First-principles data

Calculations on Ag₂Tl₂S₃Te in P1 with PBEsol yield an atomic volume of 26.9 Å3/atom. Calculations on Ga10AlInSb8As4 in P1 with r2SCAN yield an atomic volume of 27.2 Å3/atom. Calculations on LaTiSi in P4/nmm with r2SCAN yield an atomic volume of 22.7 Å3/atom. Calculations on Ba2AuSb in Fm-3m with r²SCAN+D4 yield an atomic volume of 34.9 Å3/atom. With r2SCAN, we obtain for YLuCl₅F in I4mm an atomic volume of 32.2 Å3/atom. Calculations on CdSnO₃ in Pnma with SevenNet-0 (machine-learned potential) yield an atomic volume of 12.7 Å3/atom. With PBEsol, we obtain for TlCu3S2 in C2/m an atomic volume of 17.2 Å3/atom. Calculations on MnNiCu2 in I-4m2 with PBEsol yield an atomic volume of 11.4 Å3/atom.